Simulation summary

According to DFT-HSE06, a (10-10) film of LaPtPdIn (about 8 Å thick, with Y for the outermost La) has a work function of 3.8 eV.
At the DFT-HSE06 level, Ca2Ru2BC (#99) (remark: doubtful) shows a Poisson's ratio (Hill average) of 0.225.
According to N12, Ca2CdSbBi (#36) (remark: doubtful: it includes the strain energy of another functional's geometry) has a formation energy of -0.6 eV/atom.
According to DFT-r2SCAN, an iridium atom occupying a ruthenium lattice site (next to 1 Ag, 7 Al, 2 Co and 4 Ru) in Ru3CoAgAl5 (#8) (1 in 9) has a density of states within about 0.4 eV of the Fermi level of 0.352 states/eV per atom, a spin polarisation near the Fermi level of -15.85 %, a net spin moment of the cell of 6.996 μB and a largest spin moment on one atom of 2.039 μB.